{"compound": "β-Si3N4(0001) with 6.0 NH2 and 6.0 NH per nm²", "system": "etch step (*N)2(*NH)Si(OH) + H2O(g) + H2O(g) → (*N)(*NH)Si(OH)2 + *NH + H2O(g) (H2O breaking the Si-N back bond (to *N), with a second H2O as the proton's relay), 1.50 nm² cell", "method": "HSE06-D3(BJ)//r2SCAN+rVV10 with a ωB97M-V cluster correction", "remark": "not checked against measurements", "coadsorption energy E_coads of both reactant molecules (negative = bound) [eV]": -1.00, "net energy change from isolated reactants to isolated products [eV]": 0.96, "ΔE (separated reactants → adsorbed products) [eV]": 0.64}
{"compound": "α-quartz SiO2(0001) surface with 9.7 F atoms/nm²", "system": "etch step (*O)SiF3 + HF(g) + NH3(g) → *OH + NH3(g) + SiF4(g) (HF breaking the last Si-O back bond, with NH3 as the proton's relay; once the site has reacted with 1 HF), 1.44 nm² slab model", "method": "rev-vdW-DF2//r2SCAN+rVV10", "remark": "not checked against measurements", "coadsorption energy E_coads of both reactant molecules (negative = bound) [eV]": -0.84, "net energy change from isolated reactants to isolated products [eV]": -0.19, "ΔE (separated reactants → adsorbed products) [eV]": -1.30, "desorption energy E_des of both gas-phase products [eV]": 1.11}
{"compound": "amorphous Si2N2O with 1.7 × 10¹⁴ NH2/cm², 3.4 × 10¹⁴ OH/cm² and 3.4 × 10¹⁴ NH/cm²", "system": "etch step (*NH)2(*O)Si(OH) + HF(g) + HF(g) → (*NH)(*O)SiF(OH) + *NH2 + HF(g) (HF breaking the Si-N back bond, with a second HF as the proton's relay), attack on the 1.73 Å bond of the Si with pre-reaction bonds to O (1.62, 1.66 Å) and N (1.70, 1.73 Å), in a cell of 1.18 nm²", "method": "HSE06-D3(BJ)//r2SCAN+rVV10", "remark": "not checked against measurements; one patch of a glass that a learned potential made; one site of one small amorphous model; the surface is metastable, as it has a lower form", "coadsorption energy E_coads of both reactant molecules (negative = bound) [eV]": -1.60}
{"compound": "H-terminated Ge(111) (one H per surface Ge atom)", "system": "etch step (*Ge)GeF3 + HF(g) + H2O(g) → *GeH + GeF4(g) + H2O(g) (HF breaking the last Ge-Ge back bond, with H2O as the proton's relay; once the site has reacted with 2 HF), 1.25 nm² slab model", "method": "RPBE//r2SCAN+rVV10", "remark": "not checked against measurements", "coadsorption energy E_coads of both reactant molecules (negative = bound) [eV]": -0.33, "energy of the separated products relative to the separated reactants for the best site found [eV]": -0.22}